Computed values

Compound	Symmetry	Case	experiment	Functional	Remark	Result
AgLiHgSiS4	I-4, No. 82	fixed AgLiHgSiSe4 cell	-	DFT-HSE06	without LO-TO splitting	highest-frequency Γ mode without LO–TO splitting 466 cm-1
zinc blende ZnTe	-	-	static permittivity 10.4 (zincblende)	DFT-PBEsol	doubtful	static k value 11.5
Rb2PBr5	I4mm	-	-	HISS	without LO-TO splitting	highest-frequency Γ mode without LO–TO splitting 412 cm-1
K2ZnCdSTe2	Cm, No. 8	-	-	DFT-PBEsol	-	min. optical phonon freq. at Γ (imag. as negative) 34.94 cm-1; direction-averaged optical dielectric constant 5.996; orientationally averaged refractive index in the long-wavelength limit 2.449
Mo5W	Cmmm	-	-	PET-OMat-S (machine-learned potential)	-	E_f 0.00 eV/atom
Ta7Mo	Cmmm, No. 65	-0.8% biaxial strain parallel to (010)	-	DFT-HSE06	-	average volume per atom 17.6 A^3/atom
Mg2STe	P3m1, No. 156	+0.75% biaxial strain parallel to (0001)	-	DFT-r2SCAN	without LO-TO splitting	highest-frequency Γ mode without LO–TO splitting 347 cm-1
Ca4YScSe6	C2/m, No. 12	-	-	DFT-r2SCAN	-	DOS near EF (about ±0.4 eV) 0.379 states/eV per atom
Si5C	P-6m2, No. 187	-	-	WC	-	DOS near EF (about ±0.4 eV) 0.129 states/eV per atom
Sr2AgAuO4	C2/m, No. 12	-	-	r2SCAN+D4	-	highest zone-center phonon frequency of the computed cell 554.2 cm-1; enthalpy of mixing ΔH_mix from the C2/m end members SrAuO2 and SrAgO2 26.20 meV per atom
Nb2Cr3Co	R-3m	-	-	HSE03	-	calculated energy band gap 0.00 eV
tetragonal SnTiO3	P4mm, No. 99	-	-	DFT-PBEsol	-	average volume per atom 12.9 A^3/atom